Calculated properties

* InGaZnO4 (amorphous, 6.9 surface OH per nm²), Cl atom (bonded to Si; Cl-Si 2.14 Å; one of 2 alike) of intact adsorbed SiHCl3, coverage 0.86 × 10¹⁴ cm⁻²: r2SCAN+rVV10 (remark: one small patch, and a learned potential made the glass; the surface is metastable, as it has a lower form; at best metastable, as a reacted form is lower; a bond of the surface opens) vertical distance above the highest heavy atom of the adsorbate-free surface -1.0 Å
* (101) surface of α-cristobalite SiO2 with a single-silanol density of 4.9 nm⁻², O atom (in HMgO; bonded to H and Mg; accepting an H bond from O) of the adsorbed product of the step O-Mg(C5H5)* + H2O → O-Mg(OH)* + CpH (earlier: MgCp2 binds at O-H and loses Cp as CpH), coverage 0.61 × 10¹⁴ cm⁻²: HSE06 ΔSCF on r2SCAN+rVV10 geometries (remark: not checked against measurements; the product may have lower forms) O 1s core-level shift with respect to O bound to 2 H atoms in gaseous H2O -2.99 eV